First-principles data

Q: What does r²SCAN+U give for hexagonal Zn₂Ni₂O₃(O₂) in P6₃/mmc?
A: The mass density is 6.31 g cm⁻³ and the signed distance to the hull of all other phases (positive above) is 167 meV/atom.

Q: What does DFT (PBEsol) give for orthorhombic Mo₃CrRh₁₁Pt in Amm2?
A: The mass density is 12.61 g cm⁻³, the signed distance to the hull of all other phases (positive above) is 14 meV/atom and the electronic DOS g(EF) is 0.89 per eV per atom.

Task: estimate the r²SCAN+U result for trigonal CuMn₂InO₄ in P3̄m1.
Answer: mass density 5.41 g cm⁻³ and signed distance to the hull of all other phases (positive above) 53 meV/atom

Task: estimate the r²SCAN+rVV10 result for hexagonal CrNb₄Se₈ in P6₃/mmc.
Answer: mass density 6.66 g cm⁻³, signed distance to the hull of all other phases (positive above) -20 meV/atom, cohesive energy 5.09 eV per atom and electronic DOS g(EF) 0.31 per eV per atom